Simulation summary

We ran DFT-PBEsol on IrMn (space group P4/mmm) and found that its transverse speed of sound in a polycrystal is 3.462 km/s and its elastic Debye temperature is 488.9 K.